Calculated properties

crystal	system	functional	remark	trap depth E$_c$ − E$_t$ (+1/-1) [eV]
nitrogen-on-oxygen substitutional defect in InGaZnO$_4$ (amorphous, 270 K/ps cooling)	O site coordinated by one Ga (1.84 Å), two Zn (1.98, 2.15 Å) and one In (2.20 Å) in the pristine host	HSE06 (relaxed in HSE06)	a learned potential made the glass; not checked against measurements, and a related check on crystals missed; the RPA puts such levels lower in energy; one site in one model	1.19